the reactant complex of the gas-phase protolysis Rh(acac)(cod) + N2H4 → Rh(NH2NH)(cod) + Hacac, singlet; Hacac: acetylacetone (enol), acac: acetylacetonate, cod: 1,5-cyclooctadiene by PBE0-D3(BJ)//ωB97X-D3(BJ) (remark: not checked against measurements) → H(298 K) − ΣH(free reactants, 298 K) -26.2 kJ mol⁻¹
anatase TiO₂, Rh on the Ti site by DD-RSH-CAM → ZPL position for hole capture by a center of charge -1 2.39 eV, Franck-Condon shift dFC for capture of a hole by a center of charge -1 0.91 eV, average phonon energy ⟨ħω⟩ for hole trapping at a defect of charge -1 78 meV, lower bound to the Huang-Rhys S factor for hole capture at a centre in charge state -1 11.7, classical barrier height Eb for nonradiative h⁺ capture at q = -1 0.60 eV, Eem (radiative h⁺ capture, initial charge -1) 1.48 eV
wurtzite AlN in P6₃mc, #186, S diffusing interstitially, path: the lowest for long-range travel, charge 0 by r2SCAN (remark: a rival form or path lies close; it may have changed its form; not checked against measurements) → migration energy at -2% biaxial strain in the (001) plane 1.679 eV
baddeleyite (ZrO₂), Zr interstitial, charge +1, spin 1/2, about C1 symmetry, nucleus: Zr with 7 O at 2.13 to 2.44 Å and 2 Zr at 2.57 to 2.76 Å, part of the defect and with the most spin by PBEsol on HSE06 geometries → integrated spin magnetization in the atom's Voronoi volume 0.314 electrons
Rh(acac)3* on Rh(111) with 23.5 B* per nm², 1.57 nm² cell, acac: acetylacetonate by RPBE//rev-vdW-DF2 (remark: the same calculation in rev-vdW-DF2 missed its lab check on clean surfaces; the surface itself rearranges; the layer has a lower arrangement that the search missed; the search may have missed a lower arrangement of the layer) → E_ads (negative if bound) 0.25 eV, ΔΔE_ads vs. clean surface (positive = weaker binding) -1.30 eV
elementary step CH₃C* → CH₃* + C* on CoSi₂(111) with Si termination by RPBE//rev-vdW-DF2 (remark: not checked against measurements; the surface itself rearranges) → reaction energy for separately adsorbed reactants and products 0.73 eV
amorphous InGaZnO₄ quenched at 270 K/ps, Zn atom (bonded to 5 O and 1 H; to 6 O without the defect; 1.85 Å from the defect) at an O vacancy holding one H (charge +1; as H on metal; the missing O was bonded to 2 In and 2 Zn; nearest metals Zn at 2.0 Å, Zn at 2.0 Å, In at 2.1 Å, Zn at 3.2 Å and Ga at 3.3 Å) by LAK on r2SCAN geometries (remark: such values missed their lab check; a learned potential made the glass; includes a lasting rearrangement of the glass; the sign means little, as η is near 1) → ⁶⁷Zn quadrupolar coupling constant C_Q -4.3 MHz
NMe3 adsorbed on bare Cu2O(111), non-dissociative adsorption, θ = 0.81 nm⁻² by RPBE-D3//r2SCAN+rVV10 → adsorption energy E_ads (negative = exothermic) -1.91 eV
Si–H bond cleavage in SiF₃-H by HF in aqueous solution, explicit solvation by 3 further H2O, 1 mol dm⁻³ etchant, by an associative mechanism by ωB97M-V/SMD//B3LYP-D4 (remark: this method missed its lab check; in ωB97M-V/SMD it lies below a neighboring minimum, so is no barrier from that side) → Gibbs free energy of the first transition state (Si-F bond formation and 2 H transfers) relative to the separated reactants at 25 °C 26.1 kJ mol⁻¹
amorphous Si₃N₄ with surface densities of 4.3 NH₂ and 4.3 NH per nm², reaction N-H* + Ru(PhEt)(Et-chd) → N-Ru(Et-chd)(PhEt·H)* (Ru(PhEt)(Et-chd) = (1-ethyl-1,4-cyclohexadiene)(ethylbenzene)ruthenium) at a full inhibitor layer of butanal (bound by butanal → C4H8O*; 0.9 per nm²), 1.16 nm² surface unit cell, gas-phase pressure of 10 Pa by transition-state theory on rev-vdW-DF2//r2SCAN+rVV10 (remark: not checked against measurements; an unconfirmed saddle; its edge-sharing tetrahedra may be unusually reactive; one patch of a glass that a learned potential made; the product can fall back, so it assumes a further step that takes 1 s; the slab has a lower form; with estimated vibrations) → log10 of the net turnover frequency in s⁻¹ at 150 °C, neglecting competing reactions -20.0, log10 of the net turnover frequency in s⁻¹ at 250 °C, neglecting competing reactions -19.1, log10 of the net turnover frequency in s⁻¹ at 350 °C, neglecting competing reactions -18.6
the reaction CH3C(C)CHC(C)CH3* → CH3C(C)CHC(C)CH2* + H* on Ru(0001) precovered with 3.9 O per nm², 1.02 nm² cell by harmonic transition-state theory on optB88-vdW//rev-vdW-DF2 (remark: the same calculation in rev-vdW-DF2 missed its lab check on clean surfaces' barriers; the layer rearranges into a higher form than its reference, and a lower one may exist) → lg(k_fwd/s⁻¹) at 200 °C 1.7, lg(k_fwd/s⁻¹) at 300 °C 3.6, lg(k_fwd/s⁻¹) at 400 °C 5.0, log10 of the reverse rate constant in s⁻¹ at 300 °C, per site at unit coverages 8.6
arsenic-doped germanium (Fd-3m) with a substitutional dopant concentration of 6.8×10²⁰ cm⁻³ (1.56 at.%), periodic dopants in the neutral charge state, undoped r2SCAN lattice vectors, spin-orbit effects omitted, bottom of the conduction band taken at L by HSE06 on r2SCAN geometries (remark: not checked against measurements; the sampled k-points may miss some valleys) → height of the Fermi level above the conduction band bottom in the undoped crystal with the same free-electron density and a uniform neutralising background 0.406 eV
fluorinated (111)-oriented slab of bixbyite In₂O₃ with 3.4 × 10¹⁴ fluorine atoms per cm², top In atom (originally bonded to 3 O and 3 F) carrying 3 CH3 (the surface has 3 F fewer), cell area 1.78 nm² by r2SCAN+rVV10 (remark: a state may be metastable) → QTAIM charge of the In atom 1.36 e, overall QTAIM (Bader) charge of the ligands -1.01 e, displacement of the In atom away from the surface 3.30 Å, minimum In-surface bond length 2.18 Å, number of remaining In–surface bonds 1
methyl-functionalized amorphous SiO₂ (model of SiOCH) with 2.8 Si-CH₃/nm² and 1.4 OH/nm², reaction Ru(tmm)(CO)3 → Ru(tmm)(CO)2* + CO (Ru(tmm)(CO)3 = tricarbonyl(trimethylenemethane)ruthenium) at a full inhibitor layer of bis(dimethylamino)dimethylsilane (bound by SiMe2(NMe2)2 + H* → SiC4H12N* + C2H7N; 0.7 per nm²), supercell area of 1.45 nm² by ωB97M-V//r2SCAN+rVV10 (remark: not checked against measurements; from a constrained structure, not a true saddle; one patch of a glass that a learned potential made; the constraint may raise the top; the slab may have a lower form) → transition-state energy relative to the separated reactants 2.02 eV, activation barrier relative to the adsorbed state 2.65 eV, increase in TS energy caused by the inhibitor, relative to the uninhibited surface, each at its best site 0.91 eV
an isolated pair of neutral Sr and Sn atoms, lowest electronic state found, relative to the separate atoms by scalar-relativistic r2SCAN (remark: not checked against measurements) → pair potential V(r) at r = 1.3 Å 72.56 eV, pair potential V(r) at r = 1.4 Å 50.20 eV, pair potential V(r) at r = 1.5 Å 34.77 eV, pair potential V(r) at r = 1.6 Å 24.09 eV, pair potential V(r) at r = 1.8 Å 11.54 eV, pair potential V(r) at r = 2 Å 5.464 eV
clean Cu(111), surface Cu atom (bonded to 9 Cu, and to Al of the adsorbate; 0.1 Å above the adsorbate-free surface's top heavy atom; one of 2 alike) beside intact adsorbed AlBr3, adsorption density 1.14 nm⁻² by PBEsol ΔSCF on r2SCAN+rVV10 geometries (remark: its lab check passed, but had no case like this) → binding energy of the Cu 2p3/2 photoemission line (zero at the Fermi level, calibrated using one measured line) 932.76 eV, Cu 2p3/2 CLS relative to the substrate component -0.05 eV